single ruthenium adatom on the (111) surface of copper with quarter-monolayer sulfur coverage
functional: transition-state theory on r2SCAN+rVV10
remark: not checked against measurements; functionals disagree on its spin; the added element's arrangement is assumed; the prefactor is assumed, and may be tenfold off
adatom hop rate per path along the easy diffusion direction at 25 °C: 180 s⁻¹
adatom hop rate per path along the easy diffusion direction at 100 °C: 29000 s⁻¹
adatom hop rate per path along the easy diffusion direction at 250 °C: 1.1e+07 s⁻¹
adatom hop rate per path along the easy diffusion direction at 400 °C: 3e+08 s⁻¹

a single Ru adatom on two layers of pseudomorphic Pt on Ru(0001)
functional: transition-state theory on PBEsol with r2SCAN+rVV10's prefactor
remark: not checked against measurements; the adatom is metastable, as it's lower once it enters or rearranges the surface; the added element's arrangement is assumed
adatom hop rate per path along the easy diffusion direction at 25 °C: 1.8e+09 s⁻¹
adatom hop rate per path along the easy diffusion direction at 100 °C: 7.6e+09 s⁻¹
adatom hop rate per path along the easy diffusion direction at 250 °C: 4e+10 s⁻¹
adatom hop rate per path along the easy diffusion direction at 400 °C: 9.9e+10 s⁻¹